DFT results

According to PBEsol on HSE06 geometries, Cd substituting for Sn (CdSn) in cassiterite (stannic oxide) (charge -1, spin 1/2, about C2h symmetry, nucleus: Cd with 6 O at 2.15 to 2.23 Å, part of the defect, 2.15 Å from the atom with the most spin) (remark: the isotropic part lacks core polarization) has a ¹¹¹Cd isotropic hyperfine coupling constant of 198 MHz and an anisotropic ¹¹¹Cd hyperfine coupling constant b (A∥ = a + 2b) of -64.2 MHz.

At the PBEsol on HSE06 geometries level, Cd substituting for In (CdIn) in cubic indium sesquioxide (charge +1, spin 1, on the In site with 6 O at a mean 2.19 Å, about C2 symmetry, nucleus: Cd with 6 O at 2.15 to 2.36 Å, part of the defect, 2.34 Å from the atom with the most spin) (remark: a lower, rearranged state exists; the isotropic part lacks core polarization) shows a ¹¹¹Cd isotropic hyperfine coupling constant of 201 MHz and an anisotropic ¹¹¹Cd hyperfine coupling constant b (A∥ = a + 2b) of 9.62 MHz.